DFT results

| Formula | Symmetry | Case | Method | Remark | Result |
|---|---|---|---|---|---|
| rhombohedral Ga1 In1 O4 Zn1 | R3m | Mn_Zn center, ordered model, charge +3, 2 unpaired electrons | DFT-r2SCAN | - | Mn displacement from the ideal lattice site 0.03 angstrom |
| HfZrO4 | Pc | Ga on Hf's site next to La on Hf's site, polar orthorhombic phase, Hf and Zr in alternate (001) planes, charge -1, spin 1/2, about C1 symmetry, nucleus: Hf with 7 O at 2.07 to 2.19 Å, 2.13 Å from the atom with the most spin | PBEsol on HSE06 geometries | this charge is never the stable one | spin density integrated over the atom's Voronoi cell -0.006 electrons |
| the reaction AlH3(N(CH3)3)* → AlH2(N(CH3)3)* + H* on Mo(110) precovered with 2.3 (Cp) per nm² | - | 1.75 nm² cell | harmonic transition-state theory on optB88-vdW//rev-vdW-DF2 | the same calculation in rev-vdW-DF2 missed its lab check on clean surfaces' barriers; it may split as it lands; may be too fast, as any rise to the separated fragments isn't counted | log10 k_fwd (s⁻¹) at 200 °C 12.0; log10 k_fwd (s⁻¹) at 300 °C 12.3; log10 k_fwd (s⁻¹) at 400 °C 12.4 |
| gas-phase proton-transfer reaction SiH3Br + H2 → SiH4 + HBr | - | - | ωB97M-V//ωB97X-D3(BJ) | this method missed its lab check on activation energies | singlet TS enthalpy relative to isolated reactants (T = 298 K) 223.0 kJ mol⁻¹ |
| hydroxylated α-Al2O3(0001), with 5.1 terminal OH and 5.1 bridging OH per nm² | - | reaction O-H* + ZrCl4 → O-ZrCl3* + HCl (first ligand exchange), 1.37 nm² cell | RPBE//r2SCAN+rVV10 | not checked against measurements | net energy change from isolated reactants to isolated products 0.88 eV; ΔE (separated reactants → adsorbed products, before desorption) 1.12 eV; volatile by-product desorption energy -0.24 eV |
| 2H-AlN | - | Ga_Al-Ti_Al complex, charge 0, spin 1/2, about C1 symmetry, nucleus: Al with 4 N at 1.87 to 1.89 Å, 3.19 Å from the atom with the most spin | PBEsol on HSE06 geometries | - | ²⁷Al nuclear quadrupole coupling constant (NQCC) 1.74 MHz; spin density integrated over the atom's Voronoi cell 0.007 electrons |
| bare Ni(111) surface | - | ordered monolayer of the sulfonic acid C4H10O3S (R-SO3H → RSO3* + ½ H2, R = butyl), 3.21 molecules per nm², 1 per cell | r2SCAN+rVV10 on rev-vdW-DF2 geometries | not checked against measurements; uncertain by about 0.2 μB | Δμ_spin of the ferromagnetic slab (coated − uncoated) 0.3 μB per molecule |
| bilayer of H-WSTe (S-W-Te from the bottom) with its upper layer shifted 5/6 of the cell's long diagonal from AbA AcA stacking | - | sites lettered from the bottom, anions in capitals, AbA BaB is at 1/3 | r2SCAN+rVV10 | not checked against measurements; rough, as the gap is nearly or fully closed | energy relative to AbA BaB stacking 54.73 meV per unit cell; vertical separation between the closest atomic planes of neighboring layers 3.693 angstrom; dipole potential step (upper vacuum relative to lower vacuum) 2729.4 mV |
| tetragonal Al3 Zr1 | I4/mmm | C atoms randomly occupying interstitial sites, D023 structure, 5.8 per 100 lattice sites | DFT-PBEsol | - | root-mean-square displacement of atoms from their ideal lattice positions 0.06 angstrom; peak principal strain w.r.t. the perfect crystal of equal volume, any cell, error up to 2 percentage points 1.1 %; average number of Al neighbors per interstitial atom 4; average number of Zr neighbors per interstitial atom 2 |
| Si-I | - | Pd_i center, neutral | PBEsol (partly with r2SCAN force constants) + T-matrix and Boltzmann transport | the same calculation in r2SCAN missed its lab check; rough, as an atom is too loosely held to be harmonic | lattice thermal conductivity at 300 K for a defect concentration of 1 × 10¹⁷ cm⁻³ 130 W/m·K; 300 K lattice thermal conductivity at a defect density of 1E18 cm-3 125 W/m·K; κL at 300 K with 1 × 10¹⁹ defects/cm³ 103 W/m·K; phononic thermal conductivity at 300 K with 1 × 10²⁰ defects per cubic centimeter 51.0 W/m·K; phononic thermal conductivity at 300 K with 1 × 10²¹ defects per cubic centimetre 14.6 W/m·K |
| Y_Zn at the 180° (21-30) domain wall in wurtzite ZnO | - | an IDB* with a kink every 2½ cells, whose step moves those kinks, charge +1, one defect per 89 Å² of wall | r2SCAN+rVV10 | not checked against measurements | ΔE‡ for motion of the undefected domain wall, same area of wall 0.491 eV |
| the reaction Co(acac)3* + H* → Co(acac)2* + Hacac* on Co/Si-terminated CoSi2(110) | - | Hacac: acetylacetone (enol), acac: acetylacetonate | harmonic transition-state theory on optB88-vdW//rev-vdW-DF2 | the same calculation in rev-vdW-DF2 missed its lab check on barriers; only an estimate, as no saddle converged | lg(kf/s⁻¹) at 200 °C, site-normalised, unit coverages 3.5; lg(kf/s⁻¹) at 300 °C, site-normalised, unit coverages 5.3; lg(kf/s⁻¹) at 400 °C, site-normalised, unit coverages 6.6; log10(k_rev/s⁻¹) at 300 °C, per site at unit coverages -8.2 |
| Ge(110), with one H on each top Ge atom | - | etch step (*Ge)(*GeH)GeBr2 + HBr(g) → (*Ge)GeBr3 + *GeH2 (HBr breaking the Ge-Ge chain bond; once the site has reacted with 1 HBr), 1.36 nm² cell | HSE06-D3(BJ)//r2SCAN+rVV10 with a ωB97M-V cluster correction | not checked against measurements; other bonds change too | energy of the product state with respect to the non-interacting reactants 0.05 eV |
| pyridine adsorbed on β-Si3N4(0001) with 6.0 Si-H and 6.0 NH per nm² | - | coverage 0.67 per nm², intact | r2SCAN+rVV10 | - | net charge of the adsorbed species by Bader partitioning 0.01 e; adsorption-induced change in vacuum level, ΔE_vac -0.37 eV |
| borophosphosilicate glass with three B and two P to 14 Si (modelled as Si28B6P4O75) | - | reaction Si-O + HCl → Si-Cl + H-O of one molecule with one Si-O bond, at one 1.6 Å bond picked for a low product, with the attacked Si bonded to 4 O, and the leaving O to 1 B and 1 Si at an angle of 140° to the bond, in the product | r2SCAN+rVV10 | the glass is a bond-switching model | Si–O distance for the scissile bond (attacked to departing atom) 4.87 angstrom; distance between the attacked Si and the Cl of the molecule 2.02 angstrom; distance of the transferred hydrogen atom from the molecule's chlorine atom 3.76 angstrom; separation between the departing oxygen and the hydrogen being transferred 0.99 angstrom |
| interstitial B at the coincidence interface of tetragonal WSi2(110) with Ti-terminated TiN(111) | - | one solute atom per 0.71 nm², matched at 4:9 surface cells, rotated by 0.2°, TiN strained by 1.2% and 0.4% | DFT-PBEsol | not checked against measurements; an idealized interface, with no sites tried inside the TiN | E_seg,min (bulk interstitial reference in WSi2, negative = bound) -2.13 eV |
| bixbyite In2O3 | Ia-3 | Os on In's site, charge +2, spin 3/2, on the In site with 6 O at a mean 2.18 Å, about S6 symmetry | DFT-HSE06 | - | total spin-up minus spin-down population of the In atoms 0.09 electrons; total spin-up minus spin-down population of the O atoms 0.78 electrons; total spin-up minus spin-down population of the Os atoms 2.13 electrons |
| monoclinic ZrO2 | - | Ca_Zr-Cl_O complex, charge 0, spin 1/2, on the O site with 3 Zr at a mean 2.09 Å, about C1 symmetry | DD-PBE0 on HSE06 geometries | this charge is never the stable one | total spin-up minus spin-down population of the Ca atoms 0.00 electrons; total spin-up minus spin-down population of the Cl atoms 0.14 electrons; total spin-up minus spin-down population of the O atoms 0.88 electrons; total spin-up minus spin-down population of the Zr atoms -0.02 electrons |
| amorphous In-Ga-Zn oxide (In:Ga:Zn = 3:1:1) | - | metal with a share of the trapped electrons at interstitial H (charge -1; with two electrons trapped on metals) | LAK ΔSCF on r2SCAN geometries | not checked against measurements; a learned potential made the glass; most sites may ionize in a larger cell; some sites aren't minima in HSE06; most sites include a lasting rearrangement of the glass; most sites are probably less stable than at charge +1 | In 3d XPS BE shift variability between sites where the probed atom is In (1 SD, n = 38) 0.26 eV |
| amorphous oxide of In and Ga in the atomic ratio 1:5 | - | O atom (bonded to 2 Ga; to 3 Ga without the defect; 1.68 Å from the defect) at an O vacancy with two H 4.2 and 7.2 Å away (charge +2; as one H on metal and a hydroxyl; the missing O was bonded to 3 Ga; the metals nearest to the vacant site are Ga at 1.9 Å, Ga at 2.2 Å, Ga at 2.3 Å, Ga at 3.0 Å and Ga at 3.0 Å) | DFT-r2SCAN | not checked against measurements; a learned potential made the glass; without the cell's charged background, about 0.2 eV higher per unit of positive charge; with the core hole its sign may differ | initial-state oxygen 1s core-electron binding energy minus its mean value in the film without defects 0.26 eV; initial-state O 1s core-level shift (CLS) from the same atom's binding energy in the pristine structure 0.26 eV |
| monoclinic HfO2 | P21/c | S on O's site next to Y on Hf's site, charge 0, spin 1/2, on the O site with 3 Hf at a mean 2.08 Å, about C1 symmetry | PBEsol on HSE06 geometries | this charge is never the stable one | total spin-up minus spin-down population of the Hf atoms 0.02 electrons; total spin-up minus spin-down population of the O atoms 0.46 electrons; total spin-up minus spin-down population of the S atoms 0.50 electrons; total spin-up minus spin-down population of the Y atoms 0.02 electrons |
| cubic Al | Fm-3m | Hf diffusing by the vacancy mechanism, on Al's site, paired with a vacancy of Al | optB86b-vdW on r2SCAN geometries | not checked against measurements | activation energy for migration in three dimensions 1.38 eV; highest saddle-point energy for solute jumps, relative to the most stable solute–vacancy pair 1.38 eV; solute–vacancy binding enthalpy at 0 K (positive when the pair is bound) 0.09 eV |
| beta-SiC | - | Mo_Si center, 3C polytype, charge 0, spin 1, about Td symmetry, nucleus: Mo with 4 C at 2.03 Å, part of the defect and with the most spin | DFT-HSE06 | not checked against measurements | CQ(⁹⁵Mo) 0.00 MHz |
| Zr substituting for Si near the interface of orthorhombic-phase Hf0.5Zr0.5O2(100) on amorphous SiO2 | - | 1.1 Å into the amorphous SiO2 from interface 1, at a site bonded to 4 O, Fermi level at the VBM of orthorhombic Hf0.5Zr0.5O2, against hcp Zr and Si | HISS | one site in one model; a hybrid's energy for a metal is a doubtful reference; not checked against measurements | E^f (q = +2) -4.85 eV; E^f (q = +1) -2.44 eV; E^f (q = 0) -1.15 eV; E^f (q = -1) 5.09 eV |